LDA run on Ba2BN2I (space group R-3m) finished: volume = 25.5 A^3/atom